formula, space group, method, VB1–VB2 splitting [eV]
BaCdBiF, P4/nmm, r2SCAN+rVV10, 0.00
SrMgSn(PO4)2, "P-1, No. 2", r²SCAN, 0.25
Pb8Zr5Ti3O24, Pm, r²SCAN, 0.04
K2SeCl4, "I4/mmm, No. 139", r2SCAN+rVV10, 1.03
Ag2Zr(BO3)2, C2/m, r²SCAN, 0.07
KNaReH9, "Pnma, No. 62", r²SCAN, 0.00
RbAgSe3, "C2/c, No. 15", r2SCAN+rVV10, 0.43
Rb2LiLaBr6, "P21/c, No. 14", r2SCAN+rVV10, 0.00